Calculated properties

Sr-Ag-In compound Sr4AgIn12 (space group Im-3m) by r2SCAN → colour CIELAB (L*) 89, colour CIELAB (a*) 2, colour CIELAB (b*) 3, colour CIELAB (C*) 3
La-Y-In compound La5Y2In (space group Fmm2) by r2SCAN → colour CIELAB (L*) 85, colour CIELAB (a*) -1, colour CIELAB (b*) 2, colour CIELAB (C*) 2
Sr-Ga-Al compound Sr2GaAl (space group P21/m) by r2SCAN → colour CIELAB (L*) 73, colour CIELAB (a*) -1, colour CIELAB (b*) 4, colour CIELAB (C*) 4
Sc-Zr compound Sc3Zr (space group P63/mmc) by r2SCAN → colour CIELAB (L*) 80, colour CIELAB (a*) 1, colour CIELAB (b*) -2, colour CIELAB (C*) 2
Ba-Mg-Ag-Zn compound BaMgAg2Zn (space group Imm2) by r2SCAN → colour CIELAB (L*) 86, colour CIELAB (a*) -3, colour CIELAB (b*) 6, colour CIELAB (C*) 7
Ca-Pt-Ga compound CaPt6Ga12 (space group R-3m) by r2SCAN → colour CIELAB (L*) 81, colour CIELAB (a*) 1, colour CIELAB (b*) 0.00, colour CIELAB (C*) 1
La-Ag-Au compound La5Ag4Au (space group P4/mmm) by r2SCAN → colour CIELAB (L*) 79, colour CIELAB (a*) -9, colour CIELAB (b*) 10, colour CIELAB (C*) 13
Pd-In-Sn compound PdInSn (space group Fmmm) by r2SCAN → colour CIELAB (L*) 85, colour CIELAB (a*) -2, colour CIELAB (b*) 1, colour CIELAB (C*) 3